Calculated properties

We ran HSE on orthorhombic ZnGeN2 in Pna21 and found that its minimum vertical separation between the two lowest conduction bands near the CBM (HSE06, up to 5 eV) is 2.48 eV.

When Sc11Ga20RuO48 in No. 22 is calculated with r²SCAN, the shear modulus μ is 85 GPa and the Young's modulus of elasticity is 220 GPa.

We ran r²SCAN on 9R-barium manganese trioxide in No. 166 and found that its bulk modulus B0 is 121 GPa.

When Ta8Mo in No. 139 is calculated with r²SCAN, the magnetic moment is 0.00 Bohr magnetons per atom.

We ran r²SCAN on Sc3Rh4Si4 in No. 71 and found that its enthalpy of formation is -1.09 eV atom⁻¹.

We ran r2SCAN+U on SrMn2F6 in No. 62 and found that its cell volume per atom is 14.4 Å³ per atom.

When the (210) surface of ZnHfN2 in Pna21 is calculated with r2SCAN+rVV10 (remark: perhaps lowered by a distortion), the E_surf is 1.98 J/m^2.

We ran HSE on indium orthovanadate-I and found that its calculated minimum direct band gap is 4.66 eV and its calculated band gap with SOC is 4.53 eV.

When Er2RhAl4Ge2 in No. 139 is calculated with r²SCAN, the enthalpy of formation is -0.82 eV atom⁻¹.

When the (001) facet of GdSbBr6 in No. 5 is calculated with r2SCAN+rVV10, the ionization energy is 6.95 eV.

We ran r2SCAN+rVV10 on ZrPt8 in No. 139 and found that its cell volume per atom is 15.5 Å³ per atom.

We ran r2SCANh on Ag7Cd4SnGe4S16 in No. 1 and found that its enthalpy of formation is -0.43 eV atom⁻¹.

We ran GW (G0W0@HSE06) on In4SbAs3 in No. 215 (start: HSE06) and found that its calculated E_gap is 0.20 eV.

When Sr16Ge15NbO48 in No. 225 is calculated with HSE, the calculated E_gap is 0.00 eV.

We ran r2SCAN+D4 on the (001) surface of I-Cu2MoS4 in I-42m and found that its E_surf is 0.16 J/m^2.

When the (10-14) facet of MgTiN2 in No. 166 is calculated with GGA-PBEsol, the ionization energy is 4.23 eV.